Computed values

Q: What does transition-state theory on r2SCAN+rVV10 give for HfCl4 adsorbed on a full inhibitor layer of acetic acid (bound by AcOH + NH2* → C2H3O2* + NH3; 4.3 per nm²), less one molecule per cell, on amorphous Si<sub>3</sub>N<sub>4</sub> film surface with NH<sub>2</sub> and NH site densities of 4.3 and 4.3 nm⁻², respectively (1.16 nm² slab cell, gas phase at 10 Pa) (remark: not checked against measurements; one patch of a glass that a learned potential made; the slab has a lower form; with estimated vibrations)?
A: The log10 of the equilibrium fractional coverage by the intact molecule at 250 °C, ignoring reactions is 0.0.

Q: What does transition-state theory on r2SCAN+rVV10 give for tricarbonyl(1,3-cyclohexadiene)ruthenium adsorbed on a full inhibitor layer of bis(dimethylamino)dimethylsilane (bound by SiMe2(NMe2)2 → SiC6H17N2* + ½ H2; 1.9 per nm²), less one molecule per cell, on bare ruthenium(0001) (1.57 nm² slab cell, gas phase at 10 Pa) (remark: not checked against measurements; with estimated vibrations)?
A: The log10 of the equilibrium fractional coverage by the intact molecule at 250 °C, ignoring reactions is 0.0.

Task: estimate the transition-state theory on r2SCAN+rVV10 result for bis(dimethylamino)dimethylsilane adsorbed on bare tungsten(110) (1.13 nm² slab cell, gas phase at 10 Pa).
Answer: log10 of the equilibrium fractional coverage by the intact molecule at 250 °C, ignoring reactions 0.0

Q: What does transition-state theory on r2SCAN+rVV10 give for HfCl4 adsorbed on clean TiN(100) (1.16 nm² slab cell, gas phase at 10 Pa) (remark: not checked against measurements)?
A: The log10 of the equilibrium fractional coverage by the intact molecule at 250 °C, ignoring reactions is 0.0.